Computed values

r2SCAN meta-GGA predicts that rock-salt lead monotelluride (+3.6% axial strain in the [111] direction) has an energy relative to the unstrained structure of 5.846 meV/atom and a stress along the uniaxial loading direction (positive for tension) of 1.532 GPa.
rVV10 gives Sn2O3 [C2/m] (+2% biaxial strain in the (001) plane, other dimensions held) an energy relative to the unstrained structure of 5.407 meV/atom and an average in-plane stress (tensile positive) of 2.531 GPa.
SevenNet-l3i5 (machine-learned potential) gives monoclinic Ti3Pb2O8 [C2/m, no. 12] ((010) in-plane biaxial strain of +0.5%) an energy relative to the unstrained structure of 0.271 meV/atom and an average in-plane stress (tensile positive) of 0.606 GPa.
GFN1-xTB (tight binding) predicts that orthorhombic ordered Sn0.25Si0.75 [Pmmn, no. 59] (-4.5% axial strain in the [010] direction) has an energy relative to the unstrained structure of 15.76 meV/atom and a stress along the uniaxial loading direction (positive for tension) of -4.599 GPa.
HSE06 hybrid DFT gives rhombohedral ordered In0.6Al0.4P0.4Sb0.6 [R3m, no. 160] (-1.5% axial strain in the [1-100] direction) an energy relative to the unstrained structure of 1.640 meV/atom and a stress along the uniaxial loading direction (positive for tension) of -1.184 GPa.
PET-OMat-S (machine-learned potential) gives monoclinic Al3NiCo2 [C2/m, no. 12] ((001) in-plane biaxial strain of -4.5%) an energy relative to the unstrained structure of 38.05 meV/atom and an average in-plane stress (tensile positive) of -11.77 GPa.
r2SCAN meta-GGA gives tetragonal hafnium germanate [I4_1/a, no. 88] ((001) in-plane biaxial strain of -1.2%) an energy relative to the unstrained structure of 4.765 meV/atom and an average in-plane stress (tensile positive) of -6.245 GPa.
r2SCAN meta-GGA predicts that orthorhombic ordered Rb0.5K0.5BrF [Cmcm, no. 63] ((100) in-plane biaxial strain of -1.5%) has an energy relative to the unstrained structure of 2.159 meV/atom and an average in-plane stress (tensile positive) of -0.946 GPa.
GFN1-xTB (tight binding) gives 2H-tungsten(IV) selenide (shear strain of +2.4% between the [11-20] and [1-100] directions) an energy relative to the unstrained structure of 2.687 meV/atom and a shearing stress of 1.900 GPa.
r2SCAN meta-GGA gives orthorhombic ZnAu2SiS4 [Pmn2_1, no. 31] ((001) in-plane biaxial strain of -1.2%) an energy relative to the unstrained structure of 1.003 meV/atom and an average in-plane stress (tensile positive) of -0.620 GPa.
SevenNet-l3i5 (machine-learned potential) predicts that rhombohedral Ga3RuMg2 [R-3m, no. 166] ((0001) in-plane biaxial strain of -3%) has an energy relative to the unstrained structure of 11.84 meV/atom and an average in-plane stress (tensile positive) of -3.879 GPa.
r2SCAN+D3(BJ) gives tetragonal ordered AuBr0.5I0.5 [P-42_1m, no. 113] (uniaxially strained by +1% along [110], zero transverse strain) an energy relative to the unstrained structure of 0.240 meV/atom and a stress along the uniaxial loading direction (positive for tension) of 0.246 GPa.